MoF5 (molybdenum pentafluoride) (#12) by HSEsol (remark: it relaxed far from the starting structure) => μ_spin(Mo) 0.47 μ_B
Mo5Ge3 (#193) by PBE0 => μ_spin(Mo) 0.54 μ_B
Mo2S3 (molybdenum sesquisulfide) (#11) by LAK => μ_spin(Mo) 0.51 μ_B
MoBr3 (molybdenum tribromide) (#59) by PBE+D3 => μ_spin(Mo) 1.55 μ_B
MoOCl2 (molybdenum oxydichloride) (#12) by PBE+U => μ_spin(Mo) 1.16 μ_B